First-principles data

According to MACE-MPA-0 (machine-learned potential), Ru3PtNi3Ge4 (space group P3m1) (-0.75% biaxial strain in the (0001) plane) has a volume of 14.1 Å³/atom. According to r²SCAN+rVV10, trigonal HfTiPtSe6 (space group P3m1) (remark: doubtful: it includes the strain energy of another functional's geometry) has a formation energy of -1.08 eV/atom.